Formula; Space group; Theory; Result
Pd₃IrTe₈; C2/m; r²SCAN+rVV10; "imaginary part of the dielectric constant due to interband transitions at 3 eV 9.6; imaginary part of the dielectric constant due to interband transitions at 5 eV 4.5"
Zr₃TiIn; Cmcm; r2SCAN; "imaginary part of the dielectric constant due to interband transitions at 0.5 eV 78; imaginary part of the dielectric constant due to interband transitions at 0.75 eV 57; imaginary part of the dielectric constant due to interband transitions at 1 eV 43; imaginary part of the dielectric constant due to interband transitions at 1.25 eV 37; imaginary part of the dielectric constant due to interband transitions at 1.5 eV 33; imaginary part of the dielectric constant due to interband transitions at 2 eV 21"
eta2-CuAl; -; r2SCAN; "imaginary part of the dielectric constant due to interband transitions at 0.5 eV 35; imaginary part of the dielectric constant due to interband transitions at 0.75 eV 23; imaginary part of the dielectric constant due to interband transitions at 1 eV 17; imaginary part of the dielectric constant due to interband transitions at 1.25 eV 15; imaginary part of the dielectric constant due to interband transitions at 1.5 eV 16; imaginary part of the dielectric constant due to interband transitions at 2 eV 19"
Er₂Rh₃Ge; R3̄m; r2SCAN; "imaginary part of the dielectric constant due to interband transitions at 3 eV 13; imaginary part of the dielectric constant due to interband transitions at 5 eV 8.8"
Pt6CuSb; P4/mmm; r2SCAN; "imaginary part of the dielectric constant due to interband transitions at 3 eV 18; imaginary part of the dielectric constant due to interband transitions at 5 eV 6.2"
Ni3Pt; I4/mmm; r2SCAN; "imaginary part of the dielectric constant due to interband transitions at 0.5 eV 84; imaginary part of the dielectric constant due to interband transitions at 0.75 eV 38; imaginary part of the dielectric constant due to interband transitions at 1 eV 35; imaginary part of the dielectric constant due to interband transitions at 1.25 eV 37; imaginary part of the dielectric constant due to interband transitions at 1.5 eV 34; imaginary part of the dielectric constant due to interband transitions at 2 eV 24"
Sc₅Pd₄Zn; P4/mmm; r2SCAN; "imaginary part of the dielectric constant due to interband transitions at 3 eV 5.9; imaginary part of the dielectric constant due to interband transitions at 5 eV 13"
NiPt₂Se₆; C2/m; r²SCAN+rVV10; "imaginary part of the dielectric constant due to interband transitions at 0.5 eV 4.5; imaginary part of the dielectric constant due to interband transitions at 0.75 eV 9.0; imaginary part of the dielectric constant due to interband transitions at 1 eV 12; imaginary part of the dielectric constant due to interband transitions at 1.25 eV 17; imaginary part of the dielectric constant due to interband transitions at 1.5 eV 18; imaginary part of the dielectric constant due to interband transitions at 2 eV 18"